DFT results

1. low-cristobalite SiO2(101) (single-silanol coverage: 4.9 nm⁻²), band of the O-H stretch of hydrogen-bonded OH bonded to Si (one mode per cell) at the reacting site after the step In-O-H* + HfCl4 → In-O-HfCl3* + HCl (earlier: InMe3 binds at O-H and loses Me as CH4, then H2O replaces the grafted group's Me with OH, releasing CH4 (twice)), slab model with a cell area of 1.6 nm²: r2SCAN+rVV10 (remark: the product may have lower forms) d_avg of the bonds involved in the stretching mode 0.988 Å, axial component of the bond's Cartesian interatomic force constant 37.5 eV/Å², H···O hydrogen bond distance 1.70 Å